First-principles data

- SrCaU2O8 in P2/m: r²SCAN ΔH_f -3.46 eV per atom
- ordered CsZn₃.₅Cd₀.₅PAs₂ in Fmm2: N12 ΔH_f -0.25 eV per atom
- InAlSb2 in R3m: r2SCAN+rVV10 (remark: doubtful: it includes the strain energy of another functional's geometry) ΔH_f -0.20 eV per atom
- Zr3S3Se2Te in Cm, sheet, 1 layer: DFT-LDA (remark: doubtful: it includes the strain energy of another functional's geometry) ΔH_f -1.44 eV per atom
- Mg₂Rh in I4/mmm: GGA-PBEsol ΔH_f -0.37 eV per atom
- ordered W₀.₄Mo₀.₆S₀.₄Se₁.₆ in Cm: rVV10 ΔH_f -0.62 eV per atom
- Sc6O4N in C2: HSE ΔH_f -2.58 eV per atom
- Ag₂BiInS₄ in Pmn2₁: r²SCAN ΔH_f -0.40 eV per atom
- SrCo2GeP in I4mm: r2SCAN+rVV10 (remark: doubtful: it includes the strain energy of another functional's geometry) ΔH_f -0.62 eV per atom
- ordered Hf₀.₆Ti₀.₄S₂ in C2/m: rVV10 ΔH_f -1.58 eV per atom
- Ti4GaN2 in Cmcm: r²SCAN ΔH_f -1.38 eV per atom
- epsilon-Au₃In: GGA-PBEsol ΔH_f -0.14 eV per atom
- Ta3V2S8 in C2/m: GGA-PBEsol ΔH_f -1.04 eV per atom
- PtAgHg₃Cu₃ in Pmmm: SevenNet-0 (machine-learned potential) ΔH_f 0.12 eV per atom
- TaIrZn₂ in I4̄m2: vdW-DF-C09 (remark: doubtful: it includes the strain energy of another functional's geometry) ΔH_f -0.34 eV per atom
- Ga6PAs5 in C2: r2SCAN+SOC (remark: doubtful: it includes the strain energy of another functional's geometry) ΔH_f -0.47 eV per atom